CdZn2HgTe4 in I-4
functional: r²SCAN
mean atomic volume: 32 Å^3/atom

double perovskite Sr2LuBiO6
functional: HSE
mean atomic volume: 14 Å^3/atom